Calculated properties

When the reaction Ir(hfac)(CO)2* → Ir(hfac)(CO)* + CO* on Ir(211) precovered with 7.7 CO per nm² (1.82 nm² cell, hfac: hexafluoroacetylacetonate) is calculated with harmonic transition-state theory on r2SCAN+rVV10//rev-vdW-DF2 (remark: the same calculation in rev-vdW-DF2 missed its lab check on clean surfaces' barriers; may be too fast, as any rise to the separated fragments isn't counted), the log10 of the reactive sticking coefficient at 300 °C, neglecting site blocking by the layer is 0.0. We ran harmonic transition-state theory on rev-vdW-DF2 on the reaction HCHO* → CH2* + O* on Rh(111) precovered with 1.3 hfac per nm² (1.57 nm² cell, hfac: hexafluoroacetylacetonate) (remark: this method missed its lab check on clean surfaces' barriers; any barrier to entering the layer is left out) and found that its log10 of the reactive sticking coefficient at 300 °C, neglecting site blocking by the layer is -3.3. We ran harmonic transition-state theory on optB88-vdW//rev-vdW-DF2 on (CH3)2NNH2* → CH3N(CH2)NH2* + H*, Ru(0001), 3.1 Me-amd nm⁻² precoverage (1.59 nm² cell, Me-amd: N,N'-dimethylacetamidinate) (remark: the same calculation in rev-vdW-DF2 missed its lab check on clean surfaces' barriers; any barrier to entering the layer is left out; may be too fast, as any rise to the separated fragments isn't counted) and found that its log10 of the reactive sticking coefficient at 300 °C, neglecting site blocking by the layer is -6.5. When the decomposition of surface-bound MoOCl3 to surface-bound MoOCl2 and Cl on Mo(110) with 7.1 coadsorbed CH3 per nm² (cell cross-section 1.12 nm^2) is calculated with harmonic transition-state theory on optB88-vdW//rev-vdW-DF2 (remark: the same calculation in rev-vdW-DF2 missed its lab check on clean surfaces' barriers; the barrier may be too high, as the path starts above the reactants' lowest state; the saddle has no imaginary mode on a rigid slab; the layer rearranges into a higher form than its reference, and a lower one may exist; an earlier saddle may be higher; may be too fast, as any rise to the separated fragments isn't counted), the log10 of the reactive sticking coefficient at 300 °C, neglecting site blocking by the layer is 0.0.